crystal	space group	method	remark	E$_{mix}$ (ref. SrSc$_{2}$O$_{4}$ and SrSc$_{2}$S$_{4}$, both Cmcm) [meV per atom]
orthorhombic Sr$_{2}$Sc$_{4}$S$_{5}$O$_{3}$	Amm2, No. 38	GGA-PBEsol	doubtful: the cell and its end members may not have kept one structure	121.3